Simulation summary

HSE06 predicts that F_O in orthorhombic vanadium pentoxide [Pmmn, No. 59] (site 4e at 0.25 0.1 0.49) has a transition level above valence band (+1/0) of 2.44 eV and a transition level below conduction band (+1/0) of 0.82 eV.